DFT results

At the PBEsol level, Zr substituting for Sc in Sc3Pt3CuGe2 in P31m (1 in 9) shows a ΔE_sub of 0.2 eV. At the r²SCAN+SOC level, Cu_Pd in Sc4RhPd2Ga in R-3m (1 in 8) shows a ΔE_sub of 1.2 eV. At the PET-OMAD-S (machine-learned potential) level, In_Hg (site 1 of 3) in Hg5Zn2Te7 in F222 (1 in 10) shows a ΔE_sub of -0.2 eV. According to PET-OMat-S (machine-learned potential), Pt_Pd in pyrite-type palladium pernitride in Pa-3 (1 in 16) has a ΔE_sub of 0.2 eV.